Formula & System & Method & Remark & log₁₀(r(TiN(100))/r(SiO$_2$)), T = 150 °C & log₁₀(r(TiN(100))/r(SiO$_2$)), T = 250 °C & log₁₀(r(TiN(100))/r(SiO$_2$)), T = 350 °C \\
\hline
bare TiN(100) versus amorphous SiO2 with 4.1 OH per nm² & initial uptake of TiCl4 after the inhibitor bis(dimethylamino)dimethylsilane (100 Pa; a full layer wherever it stays), precursor at 10 Pa & transition-state theory on optB88-vdW//r2SCAN+rVV10 (no better than guessing on published processes) & r2SCAN+rVV10 missed its lab check on sticking probabilities; first steps on ideal surfaces, not a film's selectivity; one patch of a glass that a learned potential made; the slab has a lower form; this approach missed its lab check on selectivity; uptake on SiO2 may be too high; uptake on TiN(100) may be too high & 3.3 & 3.5 & 3.7 \\